DFT results

At the r²SCAN+D3(BJ) level, a neutral bromine vacancy (5-fold site) in rubidium copper bromide (RbCu2Br3) [Cmcm, no. 63] (24-atom cell, μi = μi(pure element)) (remark: doubtful: it includes the strain energy of another functional's geometry) shows an E_form of 3.81 eV.
According to r²SCAN+SOC, a neutral zinc vacancy (site 3 of 3) in Zr-Nb-Zn compound Zr4NbZn5 [P4/mmm, no. 123] (40-atom cell, μi = μi(pure element)) (remark: doubtful: it includes the strain energy of another functional's geometry) has an E_form of 1.89 eV.
According to PBEsol, neutral antisite ruthenium on the iridium sublattice in W-Mo-Ru-Ir compound W3Mo3RuIr [R3, no. 146] (32-atom cell, μi = μi(pure element)) has an E_form of 0.53 eV.
At the r²SCAN+D3(BJ) level, a neutral zinc vacancy (next to 12 Zn) in Zn-Al compound Zn7Al [Fm-3m, no. 225] (Al-rich limit, 32-atom supercell) (remark: doubtful) shows an E_form of 0.43 eV.
According to HSE06, a neutral interstitial carbon atom in yttrium germanide (YGe) [C2/c, no. 15] (Ge-rich limit, 32-atom supercell) (remark: doubtful: it includes the strain energy of another functional's geometry) has an E_form of 2.00 eV.
At the PBEsol level, a neutral carbon vacancy in lanthanum ruthenium zinc carbide (LaRu2Zn2C) [P4/mmm, no. 123] (24-atom cell, μi = μi(pure element)) shows an E_form of 1.83 eV.
According to PBEsol, a neutral Pt-on-Co antisite (next to 8 Co and 4 Pt) in RhCo5Pt2 [I4/mmm] (32-atom cell, from the pure elements) has an E_form of -0.16 eV.
According to PBEsol+D3(BJ), a neutral gallium vacancy (next to 1 Ga and 3 Se) in ordered GaTe0.5Se0.5 [P-6m2, no. 187] (32-atom cell, μi = μi(pure element)) has an E_form of 2.47 eV.
According to r²SCAN+SOC, neutral antisite indium on the tin sublattice in Cu-In-Sn compound Cu4In3Sn [Pmm2, no. 25] (32-atom cell, μi = μi(pure element)) (remark: doubtful: it includes the strain energy of another functional's geometry) has an E_form of -0.16 eV.
According to PET-OMAD-S (machine-learned potential), neutral antisite titanium on the phosphorus sublattice in titanium phosphide (Ti5P3) [P63/mcm, no. 193] (P-rich limit, 32-atom supercell) has an E_form of 5.87 eV.
According to HSE06, a neutral F vacancy in YGaF6 [Fm-3m] (32-atom cell, from the pure elements) (remark: doubtful: it includes the strain energy of another functional's geometry) has an E_form of 6.13 eV.
According to PET-OMat-S (machine-learned potential), a neutral nitrogen vacancy (5-fold site) in hafnium nitride (Hf4N5) [I4/m, no. 87] (N-rich limit, 36-atom supercell) has an E_form of 3.95 eV.
At the PET-MAD-S 1.6 (machine-learned potential) level, a neutral Nb vacancy (site 2 of 2) in TiNb [I4/mmm] (32-atom cell, Ti-rich) shows an E_form of 2.03 eV.
According to HSE06, a neutral In interstitial in Sr2In [P31m] (27-atom cell, Sr-rich) (remark: doubtful: it includes the strain energy of another functional's geometry) has an E_form of 0.12 eV.
At the r²SCAN+rVV10 level, a neutral Xe interstitial in Ca2TiO4 [Fddd] (28-atom cell, from the pure elements) (remark: doubtful: it includes the strain energy of another functional's geometry) shows an E_form of 4.12 eV.
According to optPBE-vdW, a neutral aluminum vacancy in In-Al compound In5Al [Cmmm, no. 65] (Al-rich limit, 36-atom supercell) (remark: doubtful: it includes the strain energy of another functional's geometry) has an E_form of -0.14 eV.